Computed values

cyclo[CCHCHCHCHCH] adsorbed on Mo(321) precovered with 7.2 C per nm², slab cell with a surface area of 1.11 nm² by RPBE//rev-vdW-DF2 (remark: the same calculation in rev-vdW-DF2 missed its lab check on clean surfaces; the surface itself rearranges; the layer rearranges into a higher form than its reference, and a lower one may exist) -> ΔE<sub>f</sub> [CH<sub>4</sub>(g)/H<sub>2</sub>(g) reference] 7.36 eV, E<sub>ads</sub> − E<sub>ads</sub>(clean surface), positive if weaker 0.64 eV
Al(CH<sub>3</sub>CH(CH<sub>2</sub>)CH<sub>3</sub>)F<sub>2</sub> on the Al/Ni-terminated NiAl(110) surface by rev-vdW-DF2 -> shortest Al–Ni bond length between adsorbate and surface 2.37 Å, shortest aluminum-aluminum bond from adsorbate to surface 2.88 Å, shortest F–Al bond length between adsorbate and surface 1.91 Å, intramolecular Al–C bond length of the adsorbed species 1.96 Å, maximum C-C bond length within the adsorbate 1.54 Å, d<sub>max</sub>(Al-F) within the adsorbate 1.83 Å
hydrogenated amorphous carbon (a-C:H) with 36% H (modelled as C96H54), one NO molecule, at one cell's lowest site, centred 2.25 Å from the nearest atom of the undisturbed glass, closest contact O to H 2.31 Å by rev-vdW-DF2 on r2SCAN+rVV10 geometries (remark: not checked against measurements; the glass is a bond-switching model; the search can miss sites where the gas takes an electron or reacts) -> binding energy of the dissolved species in the host (free gas as zero, negative if bound) -0.28 eV
6R-CaSi2 (R-3m) by r2SCAN+SOC (remark: not checked against measurements) -> ballistic-limit conductance per cross-sectional area, current crossing the (0001) plane 0.100 ×10¹⁵ S/m², ballistic-limit conductance per cross-sectional area, current crossing the (10-10) plane 0.180 ×10¹⁵ S/m², ballistic-limit conductance per cross-sectional area, current crossing the (11-20) plane 0.179 ×10¹⁵ S/m², ballistic-limit conductance per cross-sectional area, current crossing the (10-11) plane 0.181 ×10¹⁵ S/m², ⟨G/A⟩ in the ballistic limit, averaged over all plane normals 0.165 ×10¹⁵ S/m²
Si(nPr)Cl3 adsorbed on amorphous Si3N4 with 4.3 NH2 and 4.3 NH per nm², not dissociated, surface concentration 0.86E14 cm-2 by RPBE-D3//r2SCAN+rVV10 (remark: not checked against measurements; one small patch, and a learned potential made the glass; the surface is metastable, as it has a lower form) -> electronic adsorption energy ΔE<sub>ads</sub>, exothermic negative -0.71 eV
breakdown of W(CH<sub>3</sub>)<sub>3</sub> already adsorbed on tungsten (110) into W(CH<sub>3</sub>)<sub>2</sub>* and CH<sub>3</sub>* by r2SCAN+rVV10//rev-vdW-DF2 (remark: this method puts whole depositions too far uphill) -> reaction energy relative to isolated adsorbed species, without coadsorbate interactions -1.10 eV
the first transition state in the aqueous cleavage of the Ge-O bond of GeH(GeH3)2-OH (a cluster model of germanium) by H2O2 (keeping its O-O bond), 3 further explicit waters, etchant at 1 mol/L, associative path; at this point: Ge-O forms and 2 H transfers by ωB97M-V/SMD//B3LYP-D4 -> Ge–O(leaving group) Wiberg bond index 0.49, IAO charge on the central Ge atom 0.57 e, net atomic charge of the leaving O from IAO population analysis -0.90 e, Ge-O Wiberg bond order (forming bond) 0.33
amorphous AlF3, reaction Al* + 3 F* + SiCl4(g) → Al vacancy + AlF2Cl(g) + SiFCl3(g) at a top Al atom (originally bonded to 5 F), 1.39 nm² cell by rev-vdW-DF2//r2SCAN+rVV10 (remark: r2SCAN+rVV10 missed its lab check on which materials etch; one site of one small amorphous model) -> overall reaction energy per atom removed 3.44 eV
[TiOF<sub>2</sub>(OH)<sub>2</sub>]²⁻(aq) + HF(aq) ⇌ [TiOF<sub>3</sub>(OH)]²⁻(aq) + H<sub>2</sub>O by r2SCAN-D4/SMD//B3LYP-D4 with 12 explicit outer waters (remark: not checked against measurements, and ωB97M-V/SMD's mean absolute error on binding constants is 1.8 log units) -> log10(K<sub>eq</sub>) at T = 25 °C 5.9
breakdown of SiH<sub>3</sub>OH already adsorbed on ruthenium (0001) into SiH<sub>3</sub>* and OH* by rev-vdW-DF2 (remark: this method missed its lab check; it probably has a faster way to split; only an estimate, as no saddle converged; a reactant or product has no intact minimum) -> transition-state energy relative to the gas-phase reactant -1.75 eV
gas-phase dissociative ionization e⁻ + CuF(vtms) → CuF⁺ + SiMe3(vinyl) + 2 e⁻, vtms: vinyltrimethylsilane by r2SCAN-D4//ωB97X-D3(BJ) (remark: not checked against measurements) -> 0 K thermochemical threshold energy 12.71 eV
wurtzite GaN (#186), pair made of Sn substituting for Ga and F at an interstitial site, charge 0, atom: F with 5 Ga at 2.00 to 2.60 Å, 1 Sn at 2.04 Å and 6 N at 2.30 to 2.48 Å, part of the defect by PBEsol ΔSCF on r2SCAN geometries (remark: such values missed their lab check, which had only other elements) -> F 1s core-level binding energy shift relative to substitutional F on the N site in charge state +2 -2.50 eV
amorphous InGaZnO4 of low density (5.53 g/cm³), Ga atom (bonded to 4 O; 2.88 Å from the defect) at an O vacancy (charge 0; the missing O was bonded to 2 In and 1 Ga; nearest metals In at 1.9 Å, In at 2.0 Å, Ga at 2.9 Å, Zn at 3.9 Å and Zn at 4.0 Å) by HSE06 on r2SCAN geometries (remark: such values missed their lab check; a learned potential made the glass) -> ⁷¹Ga quadrupolar coupling constant C_Q 34.0 MHz
(2×1)-reconstructed Si(100) surface with one Si–OH and one Si–H per dimer, all Si–OH on the same side of the row, C atom (in C2H4O; bonded to H, O and C, and to Si of the surface) of reacted MeCHO (inserted into a surface Si-Si bond), 0.85 nm⁻² coverage by r2SCAN+rVV10 (remark: other products may be lower) -> d_C-H 1.10 Å, d_C-O 1.43 Å, bond length d(C-C) 1.52 Å, distance from adsorbate C to the bonded surface Si atom 1.93 Å, height above the topmost non-hydrogen atom of the adsorbate-free surface 0.0 Å
hydroxylated α-cristobalite SiO<sub>2</sub>(101) (single silanols, 4.9 OH/nm²), reaction O-SiH3* + NH2 → O-SiH2* + NH3 (hydrogen abstraction by a radical; following O-H* + SiH3(NiPr2) → O-SiH3* + HNiPr2; the grafted Si is bonded to one O of the surface), A<sub>cell</sub> = 1.63 nm² by HSE06-D3(BJ)//r2SCAN+rVV10 (remark: not checked against measurements; no other adsorption site was searched) -> energy change on reactant adsorption (adsorbed minus separated) -0.47 eV
Nd-substituted polar orthorhombic HfO<sub>2</sub> with Nd on 6.25% of cation sites and 1.56% of the O sites vacant to compensate it, (001)-oriented film, ε = +2% (biaxial), one Hf<sub>30</sub>Nd<sub>2</sub>O<sub>63</sub> special quasirandom structure, monodomain, x1 along the long cell axis, x3 along P referenced to fluorite by PBEsol (remark: not checked against measurements) -> C<sub>11</sub> 232 GPa, C<sub>22</sub> 341 GPa, C<sub>33</sub> 330 GPa, C<sub>23</sub> 104 GPa, C<sub>13</sub> 69 GPa, C<sub>12</sub> 74 GPa